Computed values

compound; space group; system; functional; remark; result
SiC; P6_3mc, hexagonal; substitutional C on the Si site at the Si-core 30° Shockley partial in the basal plane, 4H polytype, Burgers vector 1/3⟨1-100⟩, line along ⟨11-20⟩, glide plane (0001), core structure: glide set, with its core atoms paired along the line, one defect per 12.3 Å of line; HSE06 on r2SCAN geometries; not checked against measurements; "most stable charge state (at the core, Fermi level at mid-gap) 0.00 e; most stable charge state (in the bulk, Fermi level at mid-gap) 0.00 e; transition level above the bulk valence band (+2/0, at the core) 0.94 eV"
ZnS; F-43m, cubic; Ag_i at the 30° S-core Shockley partial, Burgers vector 1/6⟨112⟩, line along ⟨110⟩, glide plane (111), core structure: glide set, unreconstructed, one defect per 15.2 Å of line; HSE06 on r2SCAN geometries; not checked against measurements; "most stable charge state (at the core, Fermi level at mid-gap) 1 e; most stable charge state (in the bulk, Fermi level at mid-gap) 1 e; transition level above the bulk valence band (+1/-1, in the bulk) 3.23 eV"
an extra In atom in amorphous CaMgSi2O6; -; Fermi level at mid-gap; r2SCAN+rVV10 on r2SCAN geometries; "not checked against measurements; a learned potential made the glass"; most stable charge state 1 e
extra Mo atom in densified amorphous SiO2; -; Fermi energy at midgap; HSE06 on r2SCAN geometries; "not checked against measurements; the glass is a bond-switching model"; most stable charge state 1 e